DFT results

optB88-vdW//rev-vdW-DF2 predicts that Ru(cymene)(chd) adsorbed on Ru(0001) (chd: 1,3-cyclohexadiene, cymene: p-cymene) (remark: the same calculation in rev-vdW-DF2 missed its lab check on binding energies) has a ΔG_ads (harmonic approximation, 200 °C, 10 Pa) of -0.41 eV, a ΔG_ads (harmonic approximation, 300 °C, 10 Pa) of -0.11 eV and a ΔG_ads (harmonic approximation, 400 °C, 10 Pa) of 0.18 eV.
optB88-vdW//rev-vdW-DF2 gives the Mo(321) slab with adsorbed Al(acac)(CH3)2 (acac: acetylacetonate) (remark: the same calculation in rev-vdW-DF2 missed its lab check on binding energies; some starts fell apart, so it may be short-lived) a ΔG_ads (harmonic approximation, 200 °C, 10 Pa) of -1.92 eV, a ΔG_ads (harmonic approximation, 300 °C, 10 Pa) of -1.59 eV and a ΔG_ads (harmonic approximation, 400 °C, 10 Pa) of -1.26 eV.
rev-vdW-DF2 gives adsorbed SiF3I on the Mo–Si-terminated t-MoSi2(110) surface (t = tetragonal) (remark: this method missed its lab check on binding energies) a ΔG_ads (harmonic approximation, 200 °C, 10 Pa) of 0.43 eV, a ΔG_ads (harmonic approximation, 300 °C, 10 Pa) of 0.67 eV and a ΔG_ads (harmonic approximation, 400 °C, 10 Pa) of 0.91 eV.
rev-vdW-DF2 gives CH3CH2CH3 on the (211) surface of rhodium (remark: this method missed its lab check on binding energies) a ΔG_ads (harmonic approximation, 200 °C, 10 Pa) of 0.59 eV, a ΔG_ads (harmonic approximation, 300 °C, 10 Pa) of 0.82 eV and a ΔG_ads (harmonic approximation, 400 °C, 10 Pa) of 1.05 eV.
r2SCAN+rVV10//rev-vdW-DF2 gives cyclo[CH2CH2CH2CH2CH2] adsorbed on Si-terminated C54-TiSi2(111) (remark: the same calculation in rev-vdW-DF2 missed its lab check on binding energies) a ΔG_ads (harmonic approximation, 200 °C, 10 Pa) of 0.74 eV, a ΔG_ads (harmonic approximation, 300 °C, 10 Pa) of 0.96 eV and a ΔG_ads (harmonic approximation, 400 °C, 10 Pa) of 1.19 eV.
r2SCAN+rVV10//rev-vdW-DF2 gives HCN adsorbed on Cu(111) (remark: the same calculation in rev-vdW-DF2 missed its lab check on binding energies) a ΔG_ads (harmonic approximation, 200 °C, 10 Pa) of 0.53 eV, a ΔG_ads (harmonic approximation, 300 °C, 10 Pa) of 0.74 eV and a ΔG_ads (harmonic approximation, 400 °C, 10 Pa) of 0.95 eV.
optB88-vdW//rev-vdW-DF2 gives CH3CH2CH3 on the (111) surface of iridium (remark: the same calculation in rev-vdW-DF2 missed its lab check on binding energies) a ΔG_ads (harmonic approximation, 200 °C, 10 Pa) of 0.59 eV, a ΔG_ads (harmonic approximation, 300 °C, 10 Pa) of 0.81 eV and a ΔG_ads (harmonic approximation, 400 °C, 10 Pa) of 1.03 eV.